First-principles data

Task: estimate the r2SCAN meta-GGA result for Ni5Be3H (P4/mmm).
Answer: energy of formation -0.30 eV/atom

Task: estimate the r2SCAN+rVV10 result for GaBr2 (gallium dibromide) (Pnna, no. 52).
Answer: energy of formation -0.82 eV/atom

Q: What does r2SCAN meta-GGA give for HfTl2F6 (Fm-3m, no. 225)?
A: The energy of formation is -3.11 eV/atom.

Q: What does r2SCAN meta-GGA give for Rh2HfLi (Fm-3m, no. 225)?
A: The energy of formation is -0.74 eV/atom.

Task: estimate the r2SCAN+rVV10 result for InBa2O3Cl (P4/nmm, no. 129).
Answer: energy of formation -2.66 eV/atom

Task: estimate the r2SCAN+D4 result for ScGaCl4 (P2/c).
Answer: energy of formation -1.89 eV/atom

Q: What does r2SCAN meta-GGA give for BiInO3 (Pnma)?
A: The energy of formation is -1.53 eV/atom.

Task: estimate the r2SCAN meta-GGA result for Al2NaGe (Cmcm, no. 63).
Answer: energy of formation -0.11 eV/atom

Q: What does HSE06+D3 give for AlTlSe2 (I4/mcm, no. 140)?
A: The energy of formation is -0.84 eV/atom.

Q: What does r2SCAN+rVV10 give for RbCu4S3 (Cmcm)?
A: The energy of formation is -0.49 eV/atom.

Task: estimate the HSE06 hybrid DFT result for Cu2BaO2 (Fmmm, no. 69).
Answer: energy of formation -1.26 eV/atom

Q: What does r2SCAN+rVV10 give for CsBr2Cl (cesium dibromochloride) (P2/m, no. 10)?
A: The energy of formation is -1.19 eV/atom.

Q: What does r2SCAN+rVV10 give for FeB-type hafnium monoboride (Pnma, no. 62)?
A: The energy of formation is -0.81 eV/atom.
Experimentally, HfB (phase not stated) has a formation enthalpy of -1.02 eV/atom (298 K).

Task: estimate the r2SCAN+rVV10 result for Ba2B2O5 (barium pyroborate) (P-1, no. 2).
Answer: energy of formation -3.01 eV/atom

Q: What does r2SCAN meta-GGA give for MgAc2Si3O10 (P-1, no. 2)?
A: The energy of formation is -3.26 eV/atom.

Task: estimate the GGA-PBEsol result for Ca2SrPN (Cc, no. 9).
Answer: energy of formation -1.03 eV/atom